First-principles data

Formula, Space group, Case, Functional, Volume [Å3/atom]
Au6InSc8Zn, C2/m, -, PBEsol, 19.2
CGeSi, Ima2, 3 GPa, HSE06, 13.1
Al3Ni2Pt, P3m1, -, r²SCAN, 13.4
AuNi6Rh, P4/mmm, -, PBEsol, 11.7
Al2Au2Li2Sr, R-3m, -, PBEsol, 20.3
ZnIn4P4Se, R3m, -, SevenNet-0 (machine-learned potential), 26.0
Ba2CaNbO6, C2/m, -, r²SCAN, 15.4
LaSn2TaO6, R-3, -, SevenNet-0 (machine-learned potential), 15.9